Computed values

compound & symmetry & system & theory & result \\
\hline
cubic indium arsenide & F-43m & silicon incorporated on the arsenic sublattice & DD-RSH-CAM & nearest-neighbour Si–In distance, charge state 0 2.55 Å; silicon displacement from the lattice site in the 0 charge state 0.01 Å \\
gamma-InSe & R3m & Si on Se's site, on the 3a site with 3 In neighbours at a mean 2.65 Å & hybrid DFT (HSE06) & nearest-neighbour Si–In distance, charge state 0 2.53 Å; silicon displacement from the lattice site in the 0 charge state 0.20 Å; nearest-neighbour Si–In distance, charge state -1 2.54 Å; silicon displacement from the lattice site in the -1 charge state 0.12 Å \\